Simulation summary

Within HISS, the Ti4N3 (100) surface (space group I4/mmm, no. 139) (8.4 Å slab) is found to have a D(E) averaged from about 0.2 eV below to about 0.2 eV above EF of 0.359 states/eV per atom. the Nb2NiGe2 (001) surface (space group C2/m, no. 12) (8.2 Å slab) was studied in HSE06 hybrid DFT, where its D(E) averaged from about 0.2 eV below to about 0.2 eV above EF equals 0.342 states/eV per atom. Within DFT (PBEsol), the SrCa2Pd2 (100) surface (space group P4/mbm, no. 127) (3.9 Å slab) (remark: doubtful) is found to have a D(E) averaged from about 0.2 eV below to about 0.2 eV above EF of 0.408 states/eV per atom. Cr8Ru (space group I4/mmm) was studied in DFT-LDA, where its D(E) averaged from about 0.2 eV below to about 0.2 eV above EF equals 0.981 states/eV per atom. the TiCoPtGa (100) surface (space group I-4m2, no. 119) (3.9 Å slab) was studied in HSE06 hybrid DFT, where its D(E) averaged from about 0.2 eV below to about 0.2 eV above EF equals 0.328 states/eV per atom. the fluorite-type PtIn2 (311) surface (5.8 Å slab) was studied in DFT-LDA, where its D(E) averaged from about 0.2 eV below to about 0.2 eV above EF equals 0.640 states/eV per atom. Ba2Mg2Ga (space group C2/c, no. 15) was studied in HSE06 hybrid DFT, where its D(E) averaged from about 0.2 eV below to about 0.2 eV above EF equals 0.502 states/eV per atom. The (11-20) surface of AgIn3 (space group P-6m2) (4.8 Å film) was studied in HSE06 hybrid DFT, where its D(E) averaged from about 0.2 eV below to about 0.2 eV above EF equals 0.395 states/eV per atom.